{"compound": "monoclinic Co₂Rh₅Pt₅", "space_group": "C2/m, No. 12", "method": "DFT-r2SCAN", "plasma frequency [eV]": 4.75, "v_F,rms [×10⁵ m/s]": 3.37, "product of resistivity and mean free path [×10⁻¹⁶ Ω m²]": 8.51, "minimum plasma energy ħω_p [eV]": 4.35, "ħω_p (max) [eV]": 5.12, "resistivity–mean free path product along the best axis [×10⁻¹⁶ Ω m²]": 7.72}